DFT results

| Crystal | Space group | Case | lab value | Functional | Remark | Result |
|---|---|---|---|---|---|---|
| NiGeS | Pca2_1 | - | - | r2SCAN meta-GGA | - | mean electronic permittivity 25.41 |
| Ba(BF4)F | Amm2 | - | - | HSE06 hybrid DFT | - | electronic permittivity 2.08; refractive index 1.44; birefringence 0.023; reflectance below the gap 0.033; electronic polarisability 6.09 Å³ per formula unit |
| KGeON | Pca2_1 | free holes | - | HSE06 + SOC | - | Seebeck coefficient at 900 K (doping 1e+18 per cm³) 793 μV/K; Seebeck coefficient at 900 K (doping 1e+19 per cm³) 594 μV/K; Seebeck coefficient at 900 K (doping 1e+20 per cm³) 397 μV/K; Seebeck coefficient at 900 K (doping 1e+21 per cm³) 205 μV/K |
| scandium oxide | R-3c | - | - | r2SCAN meta-GGA | - | highest phonon frequency 729 cm-1; highest longitudinal phonon frequency at gamma 729 cm-1; mean phonon frequency 368 cm-1; Debye temperature of the mean phonon frequency 707 K; widest phonon gap 0 cm-1; zero point energy 68.5 meV/atom |
| Pt2In3 | P-3m1 | - | - | PBEsol + SOC | - | superconducting temperature at other mu star (0.10) 0.00 K; superconducting temperature at other mu star (0.16) 0.00 K |
| ordered Cd0.8Zn0.2O | R3m | - | - | r2SCAN + SOC | The undoped crystal's own electrons and holes change the coefficient by 10 μV/K or more up to 10¹⁹ per cm³ at 300 K, up to 10²⁰ at 600 K and up to 10²⁰ at 900 K, and the second set's often at heavier doping and lower temperature too. Those values, of which some even have their sign reversed, hang on the gap, and on giving electrons and holes the same relaxation time. r2SCAN usually makes a gap too narrow. HSE06 gives these bands a gap of 1.08 eV | undoped Seebeck coefficient (300 K) -173 μV/K; undoped Seebeck coefficient (600 K) -121 μV/K; undoped Seebeck coefficient (900 K) -107 μV/K |
| LaTiSbO6 | P312 | - | - | r2SCAN meta-GGA | - | electronic permittivity 4.24; ionic permittivity 17.3; refractive index 2.06; birefringence 0.164; reflectance below the gap 0.120; electronic polarisability 15.2 Å³ per formula unit |
| K2YF5 | Pnma | electrons | - | HSE06 + SOC | - | Seebeck coefficient at 600 K (doping 1e+18 per cm³) -503 μV/K; Seebeck coefficient at 600 K (doping 1e+19 per cm³) -307 μV/K; Seebeck coefficient at 600 K (doping 1e+20 per cm³) -132 μV/K |
| brownmillerite Sr2MnGaO5 | - | - | - | r2SCAN+U | - | rms displacement along one axis at 0 K (Sr) 0.039 Å; rms displacement along one axis at 0 K (Mn) 0.040 Å; rms displacement along one axis at 0 K (Ga) 0.038 Å; rms displacement along one axis at 0 K (O) 0.058 Å |
| Mg31NiO32 | Pm-3m | - | - | HSE06 hybrid DFT | - | electronic permittivity 3.03; refractive index 1.74; birefringence 0.000; reflectance below the gap 0.073; electronic polarisability 57.2 Å³ per formula unit |
| KCr3S5 | C2/m | - | - | r2SCAN meta-GGA | - | formation energy -1.18 eV/atom |
| BiGaTe | Pm | - | - | r2SCAN+rVV10 and r2SCAN | - | largest longitudinal e 0.29 C/m²; largest longitudinal d 12.2 pC/N; largest shear d 21.0 pC/N; size of hydrostatic d 9.3 pC/N; largest longitudinal g 131 mV m/N; largest thickness coupling k2 3.4 % |
| copper(III) oxide | R-3c | - | - | r2SCAN and PBEsol+U | - | highest polar longitudinal frequency 529 cm-1 |
| CsNi(CN)2Cl | I4/mmm | - | - | r2SCAN meta-GGA | - | rms displacement along one axis at 298 K (Cs) 0.182 Å; rms displacement along one axis at 298 K (Ni) 0.118 Å; rms displacement along one axis at 298 K (C) 0.126 Å; rms displacement along one axis at 298 K (N) 0.142 Å; rms displacement along one axis at 298 K (Cl) 0.151 Å |
| CuAlP2S6 | R3 | at 600 K | - | r2SCAN+rVV10 | - | lattice thermal conductivity 2.3 W/(m K); isotopically pure lattice thermal conductivity 2.4 W/(m K); lattice thermal conductivity in 100 nm grains 1.7 W/(m K); lattice thermal diffusivity 1.2 mm²/s; isochoric heat capacity 2.00 MJ/(m³ K); heat capacity weighted anharmonic linewidth percent of frequency 4.7 |
| Cu2MgSiSe4 | Pmn21 | - | - | r2SCAN meta-GGA | - | strongest infrared line 415 cm-1; strongest infrared line's intensity 335 km/mol; total infrared intensity 1706 km/mol; highest polar longitudinal frequency 433 cm-1 |
| AgCuVO4 | I-4 | 300 K | - | r2SCAN meta-GGA | - | lattice thermal conductivity within one 100 nm grain (a) 2.0 W/(m K); lattice thermal conductivity within one 100 nm grain (b) 2.0 W/(m K); lattice thermal conductivity within one 100 nm grain (c) 0.63 W/(m K) |
| CdS | P63mc | - | CdS (wurtzite, P63mc): bulk modulus 62 GPa (298 K) | r2SCAN+rVV10 | - | highest mode slope 6.7 cm-1/GPa; highest mode Gruneisen parameter 1.40; least Gruneisen parameter of modes from 50 cm-1 0.8; bulk modulus 63 GPa |
| cubic antiperovskite Sr3BiN | - | - | - | HSE06 + SOC | - | undoped Seebeck coefficient (300 K) 264 μV/K; undoped Seebeck coefficient (600 K) 116 μV/K; undoped Seebeck coefficient (900 K) 52 μV/K |
| Cd2SnGeAs4 | I-4 | - | - | r2SCAN+rVV10 | - | nearest neighbours (Ge–As) 2.44 Å; nearest neighbours (Sn–As) 2.61 Å; nearest neighbours (Cd–As) 2.63 Å |
| CsErCdTe3 | Cmcm | - | - | r2SCAN+rVV10 and r2SCAN | - | strongest infrared line 96 cm-1; strongest infrared line's intensity 246 km/mol; total infrared intensity 710 km/mol; highest polar longitudinal frequency 176 cm-1 |
| CsTa(PO4)2 | C2/m | free holes | - | r2SCAN + SOC | The holes are so heavy that they may hop rather than move in bands, which the calculation assumes | Seebeck coefficient at 600 K (doping 1e+18 per cm³) 786 μV/K; Seebeck coefficient at 600 K (doping 1e+19 per cm³) 588 μV/K; Seebeck coefficient at 600 K (doping 1e+20 per cm³) 390 μV/K; Seebeck coefficient at 600 K (doping 1e+21 per cm³) 195 μV/K |
| Mg4Te3S | Pmn21 | - | - | r2SCAN+rVV10 and r2SCAN | - | strongest infrared line 315 cm-1; strongest infrared line's intensity 403 km/mol; total infrared intensity 2505 km/mol; highest polar longitudinal frequency 357 cm-1 |
| BiInTe | Pnma | - | - | r2SCAN+rVV10 | - | mean on site force constant (Bi) 93 N/m; mean on site force constant (In) 97 N/m; mean on site force constant (Te) 87 N/m |